DFT results

We ran DFT-r2SCAN on the Ta5Mo4Ni (110) surface [P4/mmm] (6.8-Å-thick slab) and found that its surface energy γ is 2.84 J/m^2.
When the MgCd2Zn2Se5 (11-20) surface [R3m] (6.2-Å-thick slab) is calculated with DFT-r2SCAN, the surface energy γ is 0.42 J/m^2.